Relaxed structures from a DFT study of an O vacancy near the interface of Si2N2O on Si(001)

They can include metastable forms and reference structures, such as a clean host or a free molecule. Learned potentials proposed many of the starting structures, and made any amorphous part.

A periodic cell (H16N100O49Si322), relaxed in HSE06:
487
Lattice="11.5491 11.5491 0 -11.5491 11.5491 0 -0.0578 0.2343 28.0609" pbc="T T T"
N -0.189 0.239 0.141
O -4.203 7.463 0.087
O 7.343 7.505 0.087
N -0.202 11.776 0.163
N 3.523 14.86 0.364
N -8.047 14.94 0.484
Si -4.989 11.486 0.626
Si -2.038 3.916 0.724
Si 6.562 11.502 0.665
Si -5.666 7.631 0.841
Si -2 15.483 0.766
Si 5.894 7.645 0.869
Si 1.358 7.766 0.91
Si -10.157 11.871 0.915
Si 1.395 11.876 0.894
Si 5.115 15.237 0.937
Si 1.374 19.309 0.904
Si -1.075 7.813 1.011
Si -1.826 11.664 0.977
Si 9.729 11.659 0.96
Si -6.426 15.273 1.01
Si -1.059 19.361 1.013
Si 2.105 15.562 1.142
Si 2.055 4.06 1.215
Si 1.902 9.806 2.042
Si -1.924 5.873 2.094
Si -5.584 9.653 2.069
Si 5.972 9.661 2.094
Si -9.649 9.798 2.052
Si -5.732 13.339 2.111
Si 5.829 13.356 2.12
Si -1.906 17.435 2.118
Si -2.008 2.062 2.246
Si 5.605 5.742 2.228
Si 5.585 17.265 2.182
Si -1.776 21.241 2.248
Si -1.786 9.692 2.253
Si -1.999 13.615 2.265
Si 1.664 2.084 2.435
Si 1.906 6.019 2.409
Si 1.687 13.631 2.412
Si 1.933 17.526 2.365
Si -3.909 5.819 3.447
Si -7.64 9.764 3.373
Si 3.906 9.764 3.378
Si -7.739 13.461 3.49
Si 3.817 13.464 3.488
Si -3.89 17.376 3.474
Si -0.088 5.791 3.625
Si -3.765 9.627 3.556
Si 7.797 9.628 3.565
Si 0.097 9.751 3.619
Si -3.915 13.532 3.588
Si 7.641 13.541 3.593
Si -0.055 17.331 3.615
Si 0.097 21.297 3.625
Si 3.829 5.947 3.711
Si 3.833 17.483 3.692
Si -0.195 2.041 3.76
Si -0.17 13.592 3.752
Si -3.872 3.943 4.896
Si -3.868 7.714 4.906
Si -0.023 7.779 4.932
Si -7.677 7.903 4.913
Si 3.868 7.914 4.929
Si -7.717 11.593 4.891
Si -3.847 11.581 4.911
Si 3.833 11.596 4.89
Si 7.707 11.585 4.913
Si -7.712 15.434 4.867
Si 3.84 15.432 4.866
Si -3.875 15.483 4.899
Si -3.856 19.27 4.922
Si -0.007 19.319 4.928
Si -0.034 0.074 5.023
Si -0.028 11.625 5.019
Si -0.071 3.951 5.059
Si -0.062 15.497 5.056
Si -5.803 15.489 6.249
Si 5.748 15.489 6.247
Si -2.007 3.943 6.341
Si 1.934 3.898 6.27
Si -5.777 7.807 6.298
Si -1.953 7.761 6.302
Si 1.922 7.796 6.279
Si 5.774 7.813 6.305
Si -9.619 11.621 6.301
Si -5.788 11.611 6.258
Si -1.967 11.596 6.334
Si 1.931 11.622 6.301
Si 5.763 11.614 6.256
Si 9.582 11.597 6.341
Si 1.938 15.445 6.272
Si -2.003 15.484 6.336
Si -1.939 19.305 6.304
Si 1.933 19.341 6.275
Si 1.941 5.832 7.611
Si 5.736 5.847 7.636
Si -5.787 13.561 7.608
Si 5.764 13.563 7.609
Si 1.943 17.379 7.61
Si 5.738 17.394 7.635
Si -1.964 5.848 7.69
Si -9.647 9.701 7.661
Si -5.785 9.724 7.668
Si -1.976 9.682 7.69
Si 1.897 9.705 7.665
Si 5.765 9.732 7.67
Si 9.58 9.68 7.691
Si -1.967 13.545 7.665
Si 1.926 13.549 7.653
Si 9.584 13.55 7.667
Si -9.621 13.551 7.65
Si -1.964 17.39 7.687
Si -0.013 2.01 8.99
Si -3.899 5.837 9.028
Si 0.011 5.807 8.978
Si 3.822 5.824 9.013
Si -7.718 9.716 9.024
Si -0.024 9.696 9.024
Si 3.829 9.721 9.024
Si -7.699 13.576 8.994
Si -3.892 13.556 9.011
Si -0.019 13.551 8.992
Si 3.849 13.577 8.992
Si 7.66 13.56 9.013
Si 0.01 17.349 8.975
Si -3.9 17.385 9.026
Si 3.825 17.369 9.011
Si -0.018 21.242 9.023
Si -3.891 9.722 9.061
Si 7.661 9.726 9.057
Si 0.003 7.725 10.321
Si 3.82 7.76 10.335
Si 0.002 19.267 10.317
Si 3.823 19.302 10.333
Si -0.011 0.103 10.353
Si -0.003 3.907 10.394
Si -3.9 7.763 10.366
Si 7.644 7.767 10.356
Si -0.025 11.649 10.365
Si -7.71 11.678 10.366
Si -3.893 11.67 10.408
Si 3.834 11.682 10.365
Si 7.662 11.674 10.407
Si -0.009 15.449 10.392
Si -7.734 15.459 10.415
Si -3.891 15.452 10.409
Si 3.816 15.458 10.415
Si 7.664 15.455 10.413
Si -1.929 7.723 11.644
Si -1.937 19.273 11.632
Si -5.829 7.725 11.706
Si 5.721 7.733 11.702
Si 1.909 7.766 11.696
Si -9.636 11.716 11.716
Si -1.944 11.658 11.729
Si 1.906 11.718 11.717
Si 9.624 11.67 11.713
Si 1.91 19.3 11.691
Si -1.932 3.9 11.761
Si 1.893 3.906 11.814
Si -5.822 11.679 11.774
Si 5.726 11.685 11.766
Si -5.819 15.435 11.788
Si -1.941 15.439 11.756
Si 1.888 15.448 11.809
Si 5.734 15.435 11.787
Si -9.645 9.74 12.939
Si -1.927 9.656 12.945
Si -1.909 21.216 12.918
Si -5.854 9.673 12.984
Si 5.689 9.686 12.977
Si 1.891 9.753 12.954
Si -1.961 5.855 13.075
Si 1.917 5.878 13.117
Si -5.804 17.374 13.105
Si -1.984 17.399 13.055
Si 1.909 17.414 13.116
Si 5.748 17.367 13.114
Si -1.885 1.991 13.172
Si -1.91 13.534 13.18
Si 5.718 13.565 13.248
Si -9.665 13.546 13.255
Si 1.875 13.547 13.255
Si -5.838 13.563 13.252
Si -3.882 9.536 14.201
Si 7.683 9.572 14.159
Si -7.783 9.686 14.325
Si 3.763 9.703 14.328
Si -0.015 9.838 14.288
Si 0.003 21.371 14.266
Si -0.044 5.978 14.419
Si -0.074 17.522 14.394
Si -3.871 5.784 14.47
Si 3.853 5.821 14.495
Si -3.834 13.5 14.533
Si 7.737 13.508 14.511
Si -3.882 17.322 14.465
Si 3.846 17.344 14.497
Si -0.03 2.041 14.693
Si -7.77 13.537 14.698
Si 3.778 13.535 14.691
Si -0.049 13.582 14.686
Si -3.903 11.366 15.575
Si 7.667 11.387 15.56
Si -0.023 19.54 15.648
Si -3.938 7.754 15.741
Si 3.783 7.819 15.719
Si -0.019 8.006 15.667
Si -3.915 19.332 15.666
Si 3.776 19.342 15.711
Si -3.733 3.898 15.901
Si 0.032 4.171 15.892
Si -7.768 11.43 15.887
Si 3.776 11.449 15.893
Si -3.776 15.444 15.93
Si -0.032 15.714 15.857
Si -0.115 23.035 15.931
Si -0.144 11.504 15.962
Si 3.813 4.018 16.054
Si 3.794 15.543 16.067
Si 5.847 10.727 16.846
Si -1.985 8.241 16.926
Si -5.72 10.685 16.864
Si -1.989 19.78 16.893
Si 5.711 8.255 16.972
Si 1.853 7.869 17.082
Si -5.899 8.168 17.053
Si 9.359 11.122 17.145
Si 1.846 19.382 17.06
Si -9.727 11.078 17.242
Si -2.235 11.151 17.19
Si 5.882 15.215 17.213
Si -1.81 4.43 17.317
Si 1.807 11.102 17.256
Si -5.704 15.229 17.268
Si -1.858 15.962 17.326
Si 1.779 16.161 17.308
Si 1.859 4.629 17.357
N 1.664 6.303 18.003
N 1.884 9.451 17.981
N 9.098 9.596 18.029
O -2.413 12.601 17.997
O 9.275 12.558 17.98
N 1.665 17.819 18.006
N 1.892 20.961 17.961
N -2.464 9.604 18.062
N 6.065 13.742 18.245
H -1.496 3.364 18.292
N -5.616 13.734 18.301
H -1.597 14.919 18.348
O -6.235 7.254 18.42
O 5.53 7.409 18.364
Si -1.789 18.127 18.434
O 1.704 3.457 18.527
Si -1.749 6.587 18.47
O 1.469 15.029 18.475
N -9.58 12.175 18.597
N 1.91 12.199 18.605
N 6.283 16.233 18.612
Si -5.463 12.021 18.709
Si 6.143 12.046 18.704
N -5.392 16.252 18.669
N -3.269 7.144 19.085
N -3.277 18.714 19.065
Si 5.49 6.138 19.396
Si 1.689 13.742 19.424
Si 5.48 17.512 19.415
Si 1.831 2.157 19.473
Si -3.237 8.834 19.488
Si 8.297 8.853 19.458
N -6.721 11.072 19.545
Si 8.839 13.019 19.459
Si -2.867 13.079 19.478
Si 6.619 14.803 19.491
N 4.845 11.216 19.581
Si -5.233 14.832 19.615
N -0.546 18.537 19.633
Si 1.167 6.561 19.674
N -0.499 7.017 19.663
Si 1.622 9.476 19.687
Si -8.267 11.713 19.697
Si 3.298 11.886 19.703
Si 1.095 18.046 19.663
Si 1.623 20.909 19.657
N 3.989 5.701 19.848
H -3.637 6.656 19.895
O 6.831 9.424 19.922
N -4.143 12.013 19.876
N 7.487 12.044 19.852
N 8.227 14.574 19.941
H -3.641 18.232 19.882
O -4.72 9.35 19.961
O 0.042 9.669 20.025
N 3.332 13.59 19.971
N 4.089 16.664 19.994
O 0.055 21.129 20.003
N -3.592 14.573 20.053
N -8.173 13.339 20.181
N 2.094 19.382 20.317
N 2.05 7.95 20.352
O 10.128 12.747 20.406
O -1.555 12.817 20.398
N -9.069 10.501 20.602
N 2.512 10.633 20.61
Si -0.685 8.384 20.725
Si -6.048 9.957 20.741
Si 5.507 10.017 20.728
Si 4.097 14.946 20.653
Si -0.728 19.887 20.711
N 1.422 5.283 20.75
O -5.293 6.452 20.818
O 5.689 14.65 20.827
N 1.322 16.821 20.78
O -5.194 18.064 20.818
N 0.83 2.505 20.938
N 0.735 14.038 20.929
N -2.332 20.326 20.931
N -2.311 8.757 20.952
Si -7.097 14.319 21.047
Si 3.113 5.47 21.154
Si 2.976 16.995 21.237
N -6.841 8.551 21.438
N 4.73 8.596 21.414
Si -0.706 2.091 21.555
Si -3.121 3.272 21.65
Si -4.095 11.84 21.589
Si 7.482 11.894 21.565
Si -0.804 13.659 21.567
O -1.506 3.516 21.744
Si 1.322 3.944 21.749
Si -3.264 14.786 21.738
N 3.182 3.823 21.797
Si 3.077 8.102 21.773
O -1.65 15.059 21.783
Si 1.322 15.418 21.792
Si 3.053 19.64 21.79
N 3.039 15.402 21.875
N -5.591 11.131 21.96
N 6.014 11.151 21.967
H -3.859 4.443 22.101
Si -5.655 7.419 22.101
Si 5.927 7.471 22.079
O -0.028 8.195 22.201
H -4.061 15.897 22.25
O -0.053 19.68 22.175
Si -9.21 10.697 22.265
Si 2.414 10.755 22.286
N -2.879 10.939 22.344
N 8.704 10.988 22.314
N 3.041 6.547 22.495
Si -2.872 9.257 22.484
Si 8.681 9.303 22.464
N -3.572 13.26 22.5
N 8.034 13.329 22.457
N 3.055 18.098 22.51
N -4.397 8.448 22.739
N 7.163 8.506 22.743
N -6.646 13.729 22.668
O -10.526 11.426 22.796
O 1.064 11.412 22.83
O -8.019 11.598 22.763
O 3.6 11.696 22.764
N 2.591 9.225 22.977
N 2.503 20.735 22.97
Si -6.516 12.036 23.052
N -0.818 1.448 23.174
Si 5.128 11.867 23.216
N -0.84 12.963 23.172
Si -7.987 14.535 23.305
N 0.867 4.272 23.428
Si -2.45 12.243 23.397
Si 9.127 12.278 23.375
N 5.147 13.577 23.378
H 6.015 14.091 23.384
N 0.771 15.787 23.435
N -6.167 6.359 23.463
N 5.383 6.419 23.455
H -4.786 8.791 23.616
H 6.754 8.887 23.595
Si -0.467 19.603 23.74
Si 0.781 1.107 23.823
Si -0.45 8.072 23.756
Si 0.78 12.635 23.85
O -3.587 6.033 23.865
N -1.823 9.116 23.927
N -9.387 13.727 23.885
N 2.17 13.677 23.949
O -3.61 17.607 23.87
N -1.808 20.686 23.891
Si 3.771 6.039 23.961
N -0.999 6.492 23.956
Si 3.771 17.506 23.985
N -1.035 18.037 23.966
Si 3.844 14.143 24.289
N 3.494 4.341 24.373
Si -0.203 5.088 24.397
N 3.472 15.855 24.442
Si -0.249 16.638 24.43
Si -5.012 5.964 24.608
Si 2.193 9.339 24.632
Si -5.027 17.593 24.625
Si 2.154 20.879 24.632
N -6.158 11.717 24.68
Si 1.866 15.228 24.679
Si 1.924 3.682 24.79
Si -2.325 5.93 24.826
N 5.435 11.355 24.81
Si -2.359 17.486 24.844
N 0.885 8.19 24.853
H -9.852 10.664 24.894
H -6.331 10.746 24.915
H 1.756 10.673 24.921
N -3.024 11.58 24.923
N 8.548 11.589 24.888
N 0.848 19.737 24.857
N -1.642 4.35 25.015
H 5.227 10.417 25.123
N -1.685 15.907 25.055
O 6.555 16.027 25.249
Si -2.343 10.042 25.29
Si 9.247 10.063 25.256
O -5.018 16.144 25.348
N 3.232 6.784 25.418
O 0.541 12.25 25.41
O -10.955 12.339 25.406
N 3.209 18.351 25.39
O 6.443 7.251 25.724
O -8.125 9.321 25.716
O 3.436 9.295 25.749
N 0.768 5.452 25.83
O -5.099 7.124 25.751
H -7.087 14.712 25.819
Si 1.533 6.958 25.867
N 0.713 17.039 25.853
Si 1.516 18.515 25.867
N 4.127 13.613 25.955
O -3.463 9.193 26.12
O 8.157 9.234 26.141
Si 5.435 12.531 26.055
Si -6.057 12.673 26.071
N 6.881 13.51 26.135
N -4.609 13.611 26.149
O -2.628 6.681 26.235
N -7.288 13.808 26.244
O -2.663 18.242 26.248
O -1.071 22.074 26.224
O -1.137 10.496 26.29
N -1.727 13.309 26.346
N 9.815 13.301 26.321
N 1.639 14.759 26.346
N 1.693 3.213 26.426
Si -1.769 3.443 26.447
Si 8.279 12.54 26.358
Si -3.262 12.568 26.37
Si -0.561 12.029 26.538
Si 11.017 12.057 26.511
Si -1.765 15 26.49
Si -3.842 7.704 26.594
Si 6.893 15.171 26.605
Si -3.838 19.31 26.598
Si 3.543 19.516 26.627
Si 3.545 7.949 26.663
Si -4.623 15.259 26.673
Si 2.955 13.964 27.146
Si 0.821 4.415 27.293
O -5.996 11.643 27.343
Si -8.576 14.007 27.309
Si 0.831 15.954 27.262
N -3.157 3.887 27.365
N 1.984 7.638 27.396
N -3.132 15.478 27.43
N 1.99 19.215 27.382
O 5.472 11.677 27.452
O 5.812 15.765 27.606
N -0.747 4.002 27.695
O -6.838 8.038 27.706
H -1.539 8.172 27.66
N -0.724 15.547 27.727
O -5.724 15.812 27.681
H -1.525 19.709 27.661
O 4.697 8.017 27.755
O 2.425 12.547 27.796
O -9.075 12.548 27.856
N -3.383 11.863 28.001
N 8.164 11.85 27.994
